formula & method & remark & reaction energy E_rxn, non-interacting separate adsorbates [eV] \\
\hline
the reaction MoF* → Mo* + F* on Mo(111) & r²SCAN+rVV10//rev-vdW-DF2 & this method puts whole depositions too far uphill & 0.43 \\
the reaction cyclo[C(C(C)(CH3))CHCC(CH2)CHCH]* → cyclo[C(C(C)(CH3))CCC(CH2)CHCH]* + H* on Ru(0001) & optB88-vdW//rev-vdW-DF2 & not checked against measurements & 0.18 \\